Calculated properties

Compound  Case  Functional  Remark  Result
α-cristobalite SiO2(101) with 4.9 single silanols per nm²  band of the bend of OH bonded to Al (the higher in wavenumber of 2 such; one mode per cell) at the reacting site before the step Al-O-H* + Hf(NMe2)4 → Al-O-Hf(NMe2)3* + HNMe2 (earlier: AlMe3 monomer binds at O-H and loses Me as CH4, then H2O replaces the grafted group's Me with OH, releasing CH4 (twice)), 1.6 nm² cell  rev-vdW-DF2  not checked against measurements; less sure, as it couples to atoms that were held  infrared intensity (per cell, field normal to the surface) 1.1 km/mol
hydroxylated monoclinic HfO2(-111), with 2.3 terminal OH and 2.3 bridging OH per nm²  band of the bend of OH bonded to two Hf (mixed with the Hf-O stretch of OH bonded to two Hf; the lower in wavenumber of 2 such; one mode per cell) at the reacting site before the step O-HfCl3* + H2O → O-HfCl2(OH)* + HCl (earlier: HfCl4 binds at O-H and loses Cl as HCl), 1.3 nm² cell  r2SCAN+rVV10  not checked against measurements  infrared intensity (per cell, field normal to the surface) 19 km/mol
amorphous Si3N4 with 4.3 NH2 and 4.3 NH per nm²  band of the N-H stretch of NH bonded to two Si (one mode per cell) at the reacting site before the step N-H* + SiMe3(NMe2) → N-SiMe3* + HNMe2, 1.2 nm² cell  GGA-PBEsol  not checked against measurements; one small patch, and a learned potential made the glass; rough, from few k-points  infrared intensity (per cell, summed over both in-plane directions) 0.3 km/mol
bare Mo(110)  band of the bend of SiH bonded to three Mo (the higher in wavenumber of 2 such; 2 modes per cell) at the reacting site after the step Si2H6 → SiH3* + SiH3*, 1.1 nm² cell  r2SCAN+rVV10  not checked against measurements; the product may have lower forms  infrared intensity (per cell, field normal to the surface) 0.0 km/mol
W(110) with no preadsorbed species  band of the Mo-O stretch of O bonded to Mo and W (mixed with the W-O stretch of O bonded to Mo and W; one mode per cell) at the reacting site after the step MoO2Cl2 → MoO2Cl* + Cl*, simulation cell of 1.1 nm²  GGA-PBEsol  not checked against measurements; the product may have lower forms  infrared intensity (per cell, field normal to the surface) 2.6 km/mol
(2×1) Si(001) with H termination everywhere else  band of the antisymmetric Si-C stretch of C bonded to four Si (mixed with the rock of SiH3 bonded to C; the lower in wavenumber of 2 such; 2 modes per cell) at the reacting site after the step Si2H6(g) → SiH3* + SiH3* (at the two atoms of one dimer (bare Si and bare C)), simulation cell of 2.4 nm²  rev-vdW-DF2  not checked against measurements; the product may have lower forms; less sure, as it couples to atoms that were held  infrared intensity (per cell, field normal to the surface) 0.8 km/mol
Ru(0001) with no preadsorbed species  band of the Mo-Cl stretch of Cl bonded to Mo (mixed with the Ru-O stretch of O bonded to Mo and Ru; one mode per cell) at the reacting site before the step MoO2Cl* → MoO2* + Cl* (earlier: MoO2Cl2 dissociates at its bond to Cl), simulation cell of 1.0 nm²  r2SCAN+rVV10  not checked against measurements  infrared intensity (per cell, field normal to the surface) 15 km/mol
amorphous InGaZnO4 with 6.9 OH per nm²  band of the bend of OH bonded to two Zn (the higher in wavenumber of 2 such; one mode per cell) at the reacting site before the step O-H* + O-WF5* → (O)2WF4* + HF (earlier: WF6 binds at O-H and loses F as HF), 1.2 nm² cell  r2SCAN+rVV10  not checked against measurements; one small patch, and a learned potential made the glass  infrared intensity (per cell, field normal to the surface) 0.2 km/mol
clean AlN(10-10)  band of the C-H stretch of CH3 bonded to N (the 3rd highest in wavenumber of 6 such; one mode per cell) at the reacting site after the step Hf(NMe2)4 → Hf(NMe2)3* + NMe2*, simulation cell of 0.9 nm²  r2SCAN+rVV10  not checked against measurements; the product may have lower forms  infrared intensity (per cell, field normal to the surface) 0.2 km/mol
bare Co(0001)  band of the C-H stretch of CH bonded to two C (2 modes per cell) at the reacting site after the step aniline → NHPh* + H* (aniline dissociates at a bond to H), 0.8 nm² cell  r2SCAN+rVV10  not checked against measurements; the product may have lower forms  infrared intensity (per cell, field normal to the surface) 0.0 km/mol
4H-SiC(0001) slab with one OH adsorbed on every first-layer Si atom  band of the rock of CH3 bonded to Si (mixed with the antisymmetric Si-C stretch of CH3 bonded to Si; Si-C stretch of CH3 bonded to Si; the 3rd highest in wavenumber of 3 such; 2 modes per cell) at the reacting site after the step O-H* + SiMe3(NMe2) → O-SiMe3* + HNMe2, simulation cell of 1.0 nm²  rev-vdW-DF2  not checked against measurements; an idealized termination; the product may have lower forms  infrared intensity (per cell, field normal to the surface) 0.0 km/mol
otherwise H-terminated Si₀.₅Ge₀.₅(001)-(2×1)  band of the symmetric Ge-H stretch of GeH3 bonded to Si (2 modes per cell) at the reacting site after the step Ge2H6(g) → GeH3* + GeH3* (at the two atoms of one dimer (bare Si and bare Si)), simulation cell of 2.5 nm²  GGA-PBEsol  not checked against measurements; the product may have lower forms  infrared intensity (per cell, field normal to the surface) 45 km/mol